Calculated properties

- Ra₂GeO₄ (I4/mmm): DFT-HSE06 lattice constant a 4.055 Å, lattice constant c 13.48 Å, density 8.816 g/cm³, mean distance to the nearest neighbour 2.167 Å, shortest distance between two atoms 1.844 Å
- MoSSe (P3m1), Cr substituting for Mo (next to 3 S and 3 Se), 1 in 12: r²SCAN+D3(BJ) lattice constant a 3.228 Å, lattice constant c 18.92 Å, mean distance from the doped site to its 6 nearest neighbours 2.387 Å, change in volume per atom -0.700 %
- NaN₃ (R3̄m): DFT-HSE06 lattice constant a 3.683 Å, lattice constant c 15.21 Å, density 1.812 g/cm³, mean distance to the nearest neighbour 1.507 Å, shortest distance between two atoms 1.166 Å; vs observed: a = 3.646, c = 15.223 Å (β, single crystal, X-ray diffraction), density = 1.846 g/cm³ (F5_1, trigonal)
- BaPdAg₂Ga₄ (R3̄m), copper atom occupying a palladium lattice site, 1-in-4 replacement: DFT-r2SCAN lattice constant a 4.402 Å, lattice constant c 29.50 Å, mean distance from the doped site to its 8 nearest neighbours 2.688 Å, change in volume per atom -0.396 %
- Mn₂Co₃Ge (P3̄m1), gallium atom occupying a germanium lattice site, 1-in-6 replacement: DFT-PBEsol lattice constant a 3.987 Å, lattice constant c 9.781 Å, mean distance from the doped site to its 8 nearest neighbours 2.466 Å, change in volume per atom -0.162 %
- Sr2CaP4 (Cc): DFT-r2SCAN lattice constant a 5.653 Å, lattice constant b 17.38 Å, lattice constant c 7.670 Å
- RbNaPtAs₂ (Cmcm), silicon atom occupying an arsenic lattice site, 1-in-16 replacement: DFT-r2SCAN lattice constant a 6.683 Å, lattice constant b 12.90 Å, lattice constant c 5.898 Å, mean distance from the doped site to its 3 nearest neighbours 2.389 Å, change in volume per atom -1.878 %
- BaYF5 (P4/mmm): DFT-PBEsol lattice constant a 3.832 Å, lattice constant c 6.577 Å
- WMoS2Se2, N substituting for S (next to 2 Mo and 1 W) in a sheet, 1 in 12: DFT-r2SCAN lattice constant a 3.240 Å, lattice constant b 5.615 Å, height between the outermost atoms 3.433 Å, mean distance from the doped site to its 3 nearest neighbours 2.001 Å, change in area per atom -0.533 %
- Sr₂MgTeO₆ (C2/m), lutetium atom occupying a strontium lattice site, 1-in-6 replacement: DFT-r2SCAN lattice constant a 9.721 Å, lattice constant b 5.615 Å, lattice constant c 5.633 Å, mean distance from the doped site to its 12 nearest neighbours 2.757 Å, change in volume per atom 0.800 %
- TaNbO₅ (C2): DFT-r2SCAN lattice constant a 12.83 Å, lattice constant b 4.880 Å, lattice constant c 5.554 Å
- CaSnN₂ (I4̄2d), carbon atom occupying a nitrogen lattice site, 1-in-16 replacement: DFT-r2SCAN lattice constant a 5.673 Å, lattice constant c 7.896 Å, mean distance from the doped site to its 2 nearest neighbours 2.158 Å, change in volume per atom 0.651 %